We ran a dielectric-dependent hybrid + SOC on the interface of Pb0.5Sr0.5SnO3 with Pb0.5Sr0.5HfO3 on a (001) KTa0.75Nb0.25O3 substrate and found that its hole barrier from the first layer into the second is -0.163 eV, its calculated first layer's gap is 3.37 eV and its calculated second layer's gap is 3.88 eV.